When the unimolecular decomposition of PH(OH)(g) to P(OH)(g) and H(g) is calculated with B2GP-PLYP-D3(BJ)//ωB97X-D3(BJ) (remark: not checked against measurements), the bond cleavage energy at 0 K is 3.03 eV.
When the unimolecular decomposition of SiOF(OH)(g) to SiO(OH)(g) and F(g) is calculated with PBE0-D3(BJ)//ωB97X-D3(BJ) (remark: not checked against measurements), the bond cleavage energy at 0 K is 6.09 eV.
When the gas-phase dissociation Al(OMe)3 → Al(OMe)2 + OCH3 is calculated with r²SCAN-D4//ωB97X-D3(BJ) (remark: not checked against measurements), the bond cleavage energy at 0 K is 4.58 eV.
We ran CCSD(T)//ωB97X-D3(BJ) on vapor-phase AsO₂(OH) splitting into neutral AsO₂ and OH fragments (remark: not checked against measurements) and found that its bond cleavage energy at 0 K is 3.28 eV.
When the gas-phase dissociation iPrNH2 → NHiPr + H (parent molecule: isopropylamine) is calculated with ωB97M-V//ωB97X-D3(BJ) (remark: not checked against measurements), the bond cleavage energy at 0 K is 4.23 eV.
When the gas-phase dissociation AlCl3(py) → AlCl3 + pyridine (py: pyridine) is calculated with PBE0-D3(BJ)//ωB97X-D3(BJ) (remark: not checked against measurements), the bond cleavage energy at 0 K is 1.77 eV.
We ran B2GP-PLYP-D3(BJ)//ωB97X-D3(BJ) on the gas-phase dissociation GaMe2(tBu) → GaMe(tBu) + CH3 (remark: not checked against measurements) and found that its bond cleavage energy at 0 K is 3.13 eV.
We ran ωB97M-V//ωB97X-D3(BJ) on the gas-phase dissociation Mo(iPrCp)H2 → MoH2 + iPrCp (remark: not checked against measurements) and found that its bond cleavage energy at 0 K is 3.51 eV.
We ran PBE0-D3(BJ)//ωB97X-D3(BJ) on the gas-phase dissociation MoCp(CO)2(NO) → Mo(CO)2(NO) + Cp (remark: not checked against measurements; the double hybrid and the other functionals disagree) and found that its bond cleavage energy at 0 K is 4.94 eV.
When the gas-phase dissociation RhCp(C2H4)2 → Rh(C2H4)2 + Cp is calculated with PBE0-D3(BJ)//ωB97X-D3(BJ) (remark: not checked against measurements), the bond cleavage energy at 0 K is 3.35 eV.
We ran ωB97M-V//ωB97X-D3(BJ) on the gas-phase dissociation SnCl2(SMe2) → SnCl2 + Me2S (remark: not checked against measurements) and found that its bond cleavage energy at 0 K is 0.84 eV.
We ran B2GP-PLYP-D3(BJ)//ωB97X-D3(BJ) on the unimolecular decomposition of InCl₃(PH₃)(g) to InCl₂(PH₃)(g) and Cl(g) (remark: not checked against measurements) and found that its bond cleavage energy at 0 K is 3.89 eV.
When the gas-phase dissociation Cu(nacnac)(CO) → Cu(nacnac) + CO (nacnac: N,N'-dimethyl-2,4-pentanediiminato) is calculated with r²SCAN-D4//ωB97X-D3(BJ) (remark: not checked against measurements), the bond cleavage energy at 0 K is 1.84 eV.
When vapor-phase BCl₂(OH) splitting into neutral BCl₂ and OH fragments is calculated with CCSD(T)//ωB97X-D3(BJ) (remark: not checked against measurements), the bond cleavage energy at 0 K is 6.29 eV.
When the gas-phase dissociation ZnMe(NCO) → Zn(NCO) + CH3 is calculated with CCSD(T)//ωB97X-D3(BJ) (remark: not checked against measurements), the bond cleavage energy at 0 K is 3.41 eV.
We ran PBE0-D3(BJ)//ωB97X-D3(BJ) on the unimolecular decomposition of HC₃N(g) to CHCC(g) and N(g) (parent molecule: cyanoacetylene) (remark: not checked against measurements) and found that its bond cleavage energy at 0 K is 8.35 eV.